First-principles data

Calculations on a Ge–Mg defect pair (Ge_Al–Mg_Al) in aluminum nitride AlN (charge +1, spin 1/2, about Cs symmetry, nucleus: Al with 4 N at 1.89 Å, 2.86 Å from the atom with the most spin) with DD-PBE0 on HSE06 geometries yield a quadrupole coupling eQVzz/h of ²⁷Al of 1.05 MHz and a net spin on the atom (in its Voronoi cell) of -0.005 electrons.